(111) CoYGe₂ surface (No. 63), no spin by r2SCAN meta-GGA → WF 3.9 eV
Ca3Pm3TlCSbN (P4mm), (110) surface by r2SCAN meta-GGA → WF 2.2 eV